## gallium aluminum phosphide (Ga3AlP4) (P-43m), interstitial Cr atom (Cr(i)), alloy with ordered site occupancies
DFT-r2SCAN results
Bader charge of the Cr atom (defect charge +2): 0.96 e
Bader charge of the Cr atom (defect charge +1): 0.80 e
Bader charge of the Cr atom (defect charge 0): 0.74 e

## magnesium cadmium telluride (Mg3CdTe4) (P-43m), Cr on the Cd site (CrCd), alloy with ordered site occupancies
r2SCAN+rVV10 results
Bader charge of the Cr atom (defect charge +1): 1.06 e
Bader charge of the Cr atom (defect charge 0): 0.97 e
Bader charge of the Cr atom (defect charge -1): 0.69 e